{"formula": "single Nb atom on defective monolayer h-BN (divacancy, free-standing)", "case": "where it lands", "xc": "r2SCAN+rVV10", "Bader charge of Nb [e]": 1.48, "Hirshfeld moment of Nb [μB]": 0.92, "net spin moment [μB]": 1, "shortest Nb-N distance [Å]": 2.01, "shortest Nb-B distance [Å]": 2.30}
{"formula": "clean Si(100)-p(2×2) with buckled dimers", "case": "Nb atom (in Cl2Nb; bonded to 2 Cl, and to 3 Si of the surface) of reacted NbCl5 (split into Cl2Nb (on Si) and 3 × Cl (on Si)), coverage 0.85 per nm²", "xc": "r2SCAN on r2SCAN+rVV10 geometries", "remark": "other products may be lower; less sure, as electrons probably drifted into a level that the hole pulls down", "Bader charge of Nb (with the core hole, counting its charge) [e]": 0.96, "adsorbate's gain of Bader electrons with the core hole (which overstates the charge transfer)": 1.11}
{"formula": "single Nb atom on unsupported 1H-phase MoS2 monolayer with a Mo vacancy and three of the S atoms bonded to it also missing, cut from the upper face", "case": "where it lands from below", "xc": "r2SCAN+rVV10", "Bader charge of Nb [e]": 1.31, "Hirshfeld moment of Nb [μB]": 0.27, "net spin moment [μB]": 1, "shortest Nb-S distance [Å]": 2.36, "shortest Nb-Mo distance [Å]": 2.55}
{"formula": "one niobium atom on free-standing graphene with a single carbon vacancy whose 3 rim atoms are replaced by nitrogen", "case": "where it lands", "xc": "r2SCAN+rVV10", "Bader charge of Nb [e]": 1.94, "Hirshfeld moment of Nb [μB]": 0.00, "net spin moment [μB]": 0, "shortest Nb-N distance [Å]": 1.83, "shortest Nb-C distance [Å]": 2.04}
{"formula": "Rh", "sg": "Fm-3m, #225", "case": "substitutional Nb on the Rh site at the (111) intrinsic stacking fault", "xc": "r²SCAN", "Bader charge of Nb (on the site nearest the fault plane) [e]": 1.50, "distance from Nb to its nearest atom (on the site nearest the fault plane) [Å]": 2.675, "Bader charge of Nb (far from the fault) [e]": 1.51, "distance from Nb to its nearest atom (far from the fault) [Å]": 2.683, "relaxation volume (far from the fault) [Å³]": 3.4}
{"formula": "one Nb atom on free-standing monolayer 1H-WS2 with a vacancy of one W and three of its S neighbours (cut from the upper face)", "case": "where it lands from below", "xc": "r2SCAN+rVV10", "Bader charge of Nb [e]": 1.29, "Hirshfeld moment of Nb [μB]": 0.03, "net spin moment [μB]": 1, "shortest Nb-S distance [Å]": 2.38, "shortest Nb-W distance [Å]": 3.02}